| compound | symmetry | system | theory | remark | result |
|---|---|---|---|---|---|
| layered Ruddlesden-Popper perovskite Ca3Zr2O7 | - | (001) film at -2% biaxial strain, space group Cmc21, the ideal Ruddlesden-Popper cell's axes a ≤ b | LDA | not checked against measurements | cell length a 3.907 Å; unit cell parameter b 3.907 Å; lattice constant c 19.852 Å; volume per f.u. 151.48 Å^3; average cation–anion–cation bond angle between linked octahedra 144.0 ° |
| wurtzite GaN with Zn on 25% of the cation sites and Nb on 12.5% of the cation sites | - | stress-free, one quasi-random Ga30Zn12Nb6N48 cell, uniform polarization reversal through the layered hexagonal structure | LDA | the same calculation in r2SCAN+rVV10 missed its lab check; real films switch at far lower fields | intrinsic coercive field from the maximum slope of the switching path, forward 24.1 MV/cm; backward-switching intrinsic E_c, from the steepest gradient of the energy–polarization path 23.9 MV/cm |
| Ca-Ta co-doped h-BN-like AlN (25% Ca, 12.5% Ta of cation sites), constrained to be planar | - | stress-free, one quasi-random Al30Ca12Ta6N48 cell | r²SCAN+rVV10 | - | average volume per cation 23.54 Å^3; c/a ratio 1.225 |
| amorphous gallium zinc oxide with an atomic Ga:Zn ratio of 1:5 | - | Zn atom (bonded to 4 O; 3.30 Å from the defect) at an O vacancy holding one H (charge -1; as H on metal; the missing O was bonded to 1 Ga and 3 Zn; nearest metals Zn at 1.4 Å, Zn at 1.9 Å, Zn at 2.0 Å, Ga at 2.3 Å and Zn at 3.3 Å) | r2SCAN | such values missed their lab check; a learned potential made the glass; it may ionize in a larger cell; metals trap two of the electrons, and in HSE06 such forms are almost never as stable as charge +1 | C_Q (e²qQ/h) of ⁶⁷Zn 19.7 MHz; EFG asymmetry parameter η 0.62 |
| a-InGaZnO4 at a low density of 5.24 g/cm³ | - | O atom (bonded to 3 In at 2.03 to 2.09 Å), defect-free, quenched sample 6 | HSE06 on r²SCAN geometries | such values missed their lab check; a learned potential made the glass | ¹⁷O quadrupolar coupling constant C_Q 6.03 MHz |
| amorphous oxide with a metal composition of In:Ga:Zn = 4:1:1 | - | Ga atom (bonded to 4 O at 1.82 to 1.92 Å), defect-free, quenched sample 3 | HSE06 on r²SCAN geometries | such values missed their lab check; a learned potential made the glass | ⁷¹Ga quadrupolar coupling constant C_Q -14.1 MHz |
| B-substituted wurtzite AlN (8.33% cation-site substitution) | - | (0001) film at +1% biaxial strain, one quasi-random Al44B4N48 cell, uniform polarization reversal through the layered hexagonal structure | HSE06 on r²SCAN+rVV10 geometries | not checked against measurements | ferroelectric switching energy barrier 338.1 meV per formula unit |
| gaseous Rh(OMe)2 | - | name: dimethoxorhodium | ωB97M-V//ωB97X-D3(BJ) | - | Rh(4d) character of the attached electron's orbital in the anion's rearranged structure 76 %; Rh(5s) character of the attached electron's orbital in the anion's rearranged structure 19 %; spatial extent (rms radius) of the excess-electron orbital in the anion at its rearranged geometry 1.3 Å |
| Si-terminated TaSi2(10-12) with one Ta atom 4.2 Å below the surface replaced by W | - | - | RPBE on rescaled rev-vdW-DF2 geometries | the same calculation in rev-vdW-DF2 missed its lab check on pure metals | E_f(W_Ta) with respect to solid W and Ta 0.58 eV |
| dissociation of adsorbed NH2N into adsorbed NHN and H on Ir(111) | - | - | harmonic transition-state theory on RPBE//rev-vdW-DF2 | - | log10(k_f/s⁻¹) at 200 °C 5.1; log10(k_f/s⁻¹) at 300 °C 6.6; log10(k_f/s⁻¹) at 400 °C 7.6; log₁₀(k_−1/s⁻¹), reverse step, per site with θ = 1 for each reacting adsorbate, T = 300 °C 5.6 |
| dissociative attachment process e + GaF2Cl → F + GaFCl⁻ in the gas phase | - | - | ωB97M-V//ωB97X-D3(BJ) | not checked against measurements | thermochemical reaction threshold ΔE(0 K) 2.07 eV |
| a 6-atom Pd cluster on Ru(0001) | - | unreacted with the surface | r²SCAN+rVV10 | this method missed its lab check; a larger cell may hold a lower, longer shape | energy of the heaped or upright form less the flat-lying form 1.59 eV |
| O-deficient, Bi-doped monoclinic HfO2 (P21/c), 6.25% of cation sites holding Bi and 1.56% of O sites empty for charge neutrality | - | stress-free, one quasi-random Hf30Bi2O63 cell | HSE06 on r²SCAN+rVV10 geometries | not checked against measurements | energy difference from the polar Pca2_1 phase, E − E(Pca2_1) -47.6 meV per formula unit |
| gas-phase dissociative electron attachment e⁻ + AlMe(nPr) → Al(nPr) + CH3⁻ | - | - | ωB97M-V//ωB97X-D3(BJ) | not checked against measurements | thermochemical reaction threshold ΔE(0 K) 1.76 eV |
| gaseous SnCl3(OH) | - | name: trichloro(hydroxo)tin | ωB97X-D3(BJ) | - | maximum bond angle θ(Cl-Sn-O) 110 ° |
| cuprite (cuprous oxide) | - | Co-on-Cu substitution (CoCu) | r²SCAN with HSE06 band edges | this method missed its lab check | highest stable charge q 1 e; lowest value of q among the stable charge states 0.00 e |
| Al 5-mer on Si(111) with a complete CH3 termination of one CH3 on every top Si atom | - | lowest form found, unreacted with the surface | rev-vdW-DF2 | the same calculation in r2SCAN+rVV10 missed its lab check | energy per atom to break the cluster up completely into isolated adatoms on the surface 1.56 eV; ΔE for detaching one adatom to infinite separation on the surface 2.42 eV; per-atom energy with the bulk metal as zero 1.55 eV; mean adsorption energy per atom relative to free atoms (positive = exothermic) 1.80 eV; E_frag (3 + 2 atoms, fragments adsorbed) 2.97 eV |
| amorphous Al2O3 surface bearing 7.2 OH groups per nm² | - | tricarbonyl(cycloheptatriene)molybdenum adsorbed on a full inhibitor layer of ethanol (bound by EtOH + OH* → C2H5O* + H2O; 5.4 per nm²), less one molecule per cell,, 1.11 nm² cell | transition-state theory on optB88-vdW//r²SCAN+rVV10 | not checked against measurements; one patch of a glass that a learned potential made; the slab has a lower form; with estimated vibrations | Arrhenius activation energy for molecular desorption (250 °C) 1.12 eV; log10[k_des,mol (s⁻¹)] at 150 °C 5.9; log10[k_des,mol (s⁻¹)] at 250 °C 8.4; log10[k_des,mol (s⁻¹)] at 350 °C 10.1 |
| Ru2Al3 | I4/mmm, #139 | V_Ru–V_Al complex | RPBE | the same calculation in r2SCAN missed its lab check on diffusion in compounds; uses lower magnetic states in which it wasn't relaxed | E_m in the basal plane 1.52 eV; activation energy for diffusion in the basal plane (formation + migration), stoichiometric crystal at 300 °C 4.74 eV; activation energy for basal migration, measured from the lowest-lying metastable configuration on the path 1.32 eV |
| H-covered Si(001)-2×1, with one C atom as the first atom's partner in its dimer | - | reaction H* + H* → H2(g) (recombinative desorption) at neighbouring atoms of two dimers in one row (Si-H and Si-H), 2.36 nm² cell | RPBE//r²SCAN+rVV10 | not checked against measurements | reaction energy ΔE_r to the isolated products 2.15 eV; energy of reaction to the adsorbed products (desorption not included) 2.17 eV; desorption energy E_des (gaseous product) -0.02 eV |
| interstitial O in amorphous In-Ga oxide (In:Ga = 1:1) | - | at a site where it rests at charge 0 as a peroxide ion, with O bonded to Ga at 1.92 Å, In at 2.27 Å, and O bonded to Ga at 1.91 Å, Ga at 2.05 Å, Fermi level at the conduction band minimum, against ½O2 | DD-PBE0 | a learned potential made the glass; not checked against measurements, and a related check on crystals missed; a single hole may be bound too weakly; one site in one model | energy of formation for charge state -1 0.26 eV |
| hydroxylated m-HfO2(-111) with terminal and bridging OH coverages of 2.3 and 2.3 nm⁻² | - | Hf atom (in ClHHfO; bonded to O and Cl, and to 2 O of the surface) of the adsorbed product of the step (O)2HfCl2* + H2O → (O)2HfCl(OH)* + HCl (earlier: HfCl4 binds at O-H and loses Cl as HCl, then the grafted group loses Cl as HCl to another O-H), coverage 0.76 per nm² | HSE06 ΔSCF on r²SCAN+rVV10 geometries | its lab check passed, but had no case like this; the product may have lower forms; less sure for a transition metal in a compound | Hf 4f7/2 chemical shift referenced to the substrate's own Hf 4f7/2 line 0.47 eV |
| the aqueous cleavage of the Ta-N bond of TaO(OH)2-NHTaO(OH)2 (a cluster model of the oxidised surface of a nitride of Ta) by acid hydrolysis with H3O⁺ | - | 3 further explicit waters, etchant at 1 mol/L, hydrolysis | LC-ωPBE-D3(BJ)/SMD//B3LYP-D4 | this method missed its lab check; the metal has fewer neighbors than in many solids, so may react far more easily than its film; the metal may hold too few waters; ωB97M-V's barriers on metals are below measured ones; forms with a further bridge, which can be much lower, were left out | ΔG‡(25 °C, largest rise from reactants or any earlier minimum) 46.2 kJ mol⁻¹; log10(k_Eyring/s⁻¹) per bond at 25 °C with 1 mol/L etchant 4.7 |
| NiAl(110) (clean surface) | - | surface Ni atom (bonded to 6 Al and 4 Ni, and to Ti of the adsorbate; 0.2 Å below the adsorbate-free surface's top heavy atom) beside intact adsorbed TiCl4, coverage 1.08 per nm² | r²SCAN ΔSCF on r²SCAN+rVV10 geometries | its lab check passed, but had no case like this | Ni 2p3/2 BE (vs. E_F, one-point calibration to experiment) 853.50 eV; Ni 2p3/2 chemical shift referenced to the substrate's own Ni 2p3/2 line 0.63 eV; initial-state term of ΔE_B(Ni 2p3/2) relative to the substrate line 0.71 eV; screening component of the substrate-referenced nickel 2p3/2 binding-energy shift -0.08 eV |